First-principles data

HSE06+SOC predicts that the GaN/In0.25Al0.125Ga0.625N heterojunction, (0001) orientation, at the in-plane lattice constant of GaN (remark: this method failed a lab check: barrier for holes) has a hole barrier from the first layer into the second of -0.152 eV. HSE06+SOC predicts that the InAlN (25% In)/AlGaN (25% Al) heterojunction, (10−10) orientation, at the in-plane lattice constant of GaN (remark: this method failed a lab check: barrier for holes) has a hole barrier from the first layer into the second of -0.161 eV. HSE06+SOC predicts that Si0.34375Ge0.65625/Si0.90625Sn0.09375 on Ge(001) (remark: the electron barrier from the first layer into the second missed its lab check) has a hole barrier from the first layer into the second of 0.284 eV and a theoretical second layer's gap of 0.662 eV. HSE06+SOC gives the In0.125Al0.3125Ga0.5625N/InGaN (18.75% In) heterojunction, (0001) orientation, at the in-plane lattice constant of ZnO (remark: this method failed a lab check: barrier for holes) a hole barrier from the first layer into the second of -0.205 eV. HSE06+SOC predicts that the AlGaN (75% Al)/InAlN (25% In) heterojunction, (0001) orientation, at the in-plane lattice constant of GaN (remark: this method failed a lab check: barrier for holes) has a hole barrier from the first layer into the second of -0.101 eV. HSE06+SOC gives the InGaSb (43.75% In)/InGaAs (87.5% In) heterojunction, (110) orientation, at the in-plane lattice constant of GaSb a hole barrier from the first layer into the second of 0.733 eV and a theoretical first layer's gap of 0.360 eV. HSE06+SOC gives AlN/In0.25Al0.75N on GaN(0001) (remark: this method failed a lab check: barrier for holes) a hole barrier from the first layer into the second of -0.185 eV. HSE06+SOC predicts that In0.1875Ga0.8125N/Al0.8125Ga0.1875N on GaN(0001) (remark: this method failed a lab check: barrier for holes) has a hole barrier from the first layer into the second of 0.615 eV. HSE06+SOC gives the In0.3125Al0.4375Ga0.25N/InAlN (31.25% In) heterojunction, (10−10) orientation, at the in-plane lattice constant of Mg0.25Zn0.75O (remark: this method failed a lab check: barrier for holes) a hole barrier from the first layer into the second of 0.078 eV. HSE06+SOC predicts that the In0.25Al0.625Ga0.125N/GaN heterojunction, (0001) orientation, at the in-plane lattice constant of ZnO (remark: this method failed a lab check: barrier for holes) has a hole barrier from the first layer into the second of -0.301 eV. HSE06+SOC predicts that Hg0.4375Zn0.5625S/MgS0.25Se0.75 on ZnSe(001) (remark: the hole barrier from the first layer into the second missed its lab check) has a hole barrier from the first layer into the second of 0.560 eV. HSE06+SOC gives the AlGaN (12.5% Al)/InAlN (18.75% In) heterojunction, (0001) orientation, at the in-plane lattice constant of GaN (remark: this method failed a lab check: barrier for holes) a hole barrier from the first layer into the second of 0.288 eV. HSE06+SOC predicts that Al0.375Ga0.625N/In0.25Al0.75N on GaN(0001) (remark: this method failed a lab check: barrier for holes) has a hole barrier from the first layer into the second of 0.055 eV.